Computed values

## orthorhombic Tl2Cu2SnTe4 [Ibam]
r2SCAN+rVV10 results
D_calc: 7.26 g/cm^3
formation energy ΔEcp relative to the most competing phases: 54 meV/atom
cohesive energy Ec: 3.13 eV atom⁻¹
N(EF): 0.23 per eV per atom

## orthorhombic Ca2IrO3 [Immm]
r²SCAN results
D_calc: 6.80 g/cm^3
formation energy ΔEcp relative to the most competing phases: 175 meV/atom
cohesive energy Ec: 5.53 eV atom⁻¹
N(EF): 0.33 per eV per atom

## tetragonal SrCu4P3 [P4/mmm]
r²SCAN results
D_calc: 5.88 g/cm^3
formation energy ΔEcp relative to the most competing phases: 9 meV/atom
cohesive energy Ec: 3.90 eV atom⁻¹
N(EF): 0.28 per eV per atom

## rhombohedral PbTiS2 [R-3m]
r2SCAN+rVV10 results
D_calc: 6.05 g/cm^3
formation energy ΔEcp relative to the most competing phases: 9 meV/atom
cohesive energy Ec: 4.75 eV atom⁻¹
N(EF): 0.57 per eV per atom